Computed values

Task: estimate the r²SCAN result for BaYAgSe₃ (Cmcm).
Answer: formation energy from the elements -1.8 eV/atom

Q: What does AM05 give for NiAl₄ (R-3m) (in the unit cell of AgAl₄)?
A: The average DOS within approximately ±0.2 eV of the Fermi level is 0.421 states/eV per atom.

Q: What does HSE give for Cs₂SnCl₅I (I4mm) (in the unit cell of Cs₂GeCl₅I)?
A: The computed E_g is 2.8 eV.

Task: estimate the PET-OMat-S (machine-learned potential) result for SrAuZn (Imma).
Answer: formation energy from the elements -0.5 eV/atom